Calculated properties

SrCuGe [P-6m2], (11-20) surface, 12.5 Å film
functional: DFT (PBEsol)
work function: 3.56 eV

rhombohedral BaAu$_{2}$Sn (11$\bar{2}$0) surface [R$\bar{3}$m, No. 166], 11.9-Å-thick slab
functional: PBEsol+D3
work function: 3.80 eV

CoFe2Se4 [C2/m], (010) surface, 8.7 Å film
functional: DFT (r2SCAN)
remark: doubtful
work function: 5.00 eV

orthorhombic Sc$_{3}$RhGaAl$_{2}$Sn$_{2}$ (010) surface [Amm2, No. 38], 12.0-Å-thick slab
functional: DFT (PBEsol)
work function: 3.76 eV

Gd2AgZn [P4/mmm], (110) surface, 10.1 Å film
functional: DFT (r2SCAN)
work function: 3.27 eV

tetragonal HfZr$_{2}$Cu (110) surface [P4/mmm, No. 123], 6.7-Å-thick slab
functional: mBEEF
work function: 3.81 eV

CrB-type ScSi [Cmcm], (100) surface, 4.0 Å film
functional: DFT (r2SCAN)
work function: 4.09 eV

Ba2Mn3As2O2 [I4/mmm], (100) surface, 3.9 Å film
functional: DFT (PBEsol)
remark: not the ground state
work function: 2.67 eV

monoclinic Sc$_{2}$Cu$_{2}$Zn$_{3}$ (100) surface [C2/m, No. 12], 8.3-Å-thick slab
functional: hybrid DFT (HSE06)
work function: 3.34 eV

RhIn2 [Fm-3m], (111) surface, 10.9 Å film
functional: mBEEF
work function: 4.18 eV

Cs2Pt3Te4 [Fmmm], (110) surface, 9.0 Å film
functional: SOGGA
work function: 4.07 eV

MgY2 [Cmcm], (001) surface, 8.1 Å film
functional: DFT (PBEsol)
work function: 3.51 eV